First-principles data

RPBE on r2SCAN geometries predicts that Be on Ni's site in NiSi2 [Fm-3m] (rich limits set by the pure elements or spontaneous vacancies, ignoring other compounds) (remark: not checked against measurements) has a defect formation energy of dissolved Be, Ni-rich chemical potentials, bulk Be reference of 1.94 eV and a defect formation energy of dissolved Be, Si-rich chemical potentials, bulk Be reference of 1.00 eV.

optB88-vdW//rev-vdW-DF2 predicts that the reaction chd* → cyclo[CH2CHCHCHCHCH]* + H* on Ir(111) precovered with 1.9 hfac per nm² (1.61 nm² cell, chd: 1,3-cyclohexadiene, hfac: hexafluoroacetylacetonate) (remark: the same calculation in rev-vdW-DF2 missed its lab check on clean surfaces' barriers; the clean surface's cell may differ in width) has an E_TS(covered) − E_TS(clean), both relative to the gas phase of -0.10 eV.

DFT (PBEsol) predicts that antipolar orthorhombic (Pbca) Hf0.5Zr0.5O2 doped with 6.25 cat.% Gd, charge-compensated by oxygen vacancies on 1.56% of the O sites (film constrained in plane to the (001) net of the polar phase, biaxially strained by +2%, own lowest-energy orientation, alloy modeled by one Hf15Zr15Gd2O63 SQS) (remark: not checked against measurements) has a shortest pseudocubic lattice parameter of 4.951 Å, a second-longest pseudocubic lattice parameter of 5.154 Å and a length of the longest pseudocubic cell edge of 5.364 Å.

r2SCAN meta-GGA gives V_O near an interface of HfO2/SiO2/Si(110) (0.5 Å into the amorphous SiO2 from interface 1, the upper (110) face of Si against SiO2, total charge +1, reaction: among the atoms of Si-H-Si, a step that breaks Si-H and forms Si-Si and O-H) (remark: one path at one site in one model; a more direct path may be much lower; more than one step, with one saddle converged; the products have a lower arrangement; not checked against measurements) a reverse reaction barrier of 1.12 eV.

RPBE//r2SCAN+rVV10 gives the reaction O-WF5* + AcOH → O-WF4(OAc)* + HF (co-reactant's ligand exchange; following O-H* + WF6 → O-WF5* + HF; the grafted W is bonded to one O of the surface) on α-cristobalite SiO2(101) with a single-silanol surface concentration of 4.9 × 10¹⁴ cm⁻² (simulation box cross-sectional area: 1.63 nm2) (remark: not checked against measurements) an energy change on reactant adsorption (adsorbed minus separated) of -0.25 eV, an E(separated products) − E(separated reactants) of 0.62 eV, an E(separated products) − E(separated reactants) at the best site found of 0.72 eV, an energy of reaction with all products still adsorbed, relative to the isolated reactants of 0.61 eV and an energy cost of releasing the product molecule from the surface into the gas phase of 0.01 eV.

LDA on r2SCAN+rVV10 geometries gives a freestanding (001)-oriented ZrO2 thin film 6 cation layers thick, cut from the ferroelectric orthorhombic Pca2_1 phase (bulk polarization along c, both surfaces with 1 H2O adsorbed apiece per 27 Å² cell, surface polarity assigned as cleaved) (remark: not checked against measurements; the film left that phase as it relaxed, and what it became depends on the search; sensitive to the arrangement of H) a vacuum level difference between the polar faces (positive minus negative) of -0.43 eV.

r2SCAN meta-GGA predicts that cleavage on the (0001) plane of hexagonal ZnO [P6_3mc] (wurtzite, cleaved between planes 1.98 Å apart, Zn-terminated on one face and O-terminated on the other) has a traction at a rigid opening displacement of 0.15 Å of 18.5 GPa, a traction at a rigid opening displacement of 0.3 Å of 26.6 GPa, a traction at a rigid opening displacement of 0.45 Å of 29.3 GPa, a traction at a rigid opening displacement of 0.6 Å of 28.5 GPa, a traction at a rigid opening displacement of 0.8 Å of 25.5 GPa and a traction at a rigid opening displacement of 1.05 Å of 20.0 GPa.

harmonic transition-state theory on optB88-vdW//rev-vdW-DF2 predicts that Al(acac)I2(a) → AlI2(a) + acac(a) on Al-terminated NiAl(100) (acac: acetylacetonate) (remark: the same calculation in rev-vdW-DF2 missed its lab check on barriers; an adsorbate has partly split; a lower path, on which other bonds change too, may exist; only an estimate, as no saddle converged) has a log10(k_rev/s⁻¹) at 300 °C, per site at unit coverages of 7.1.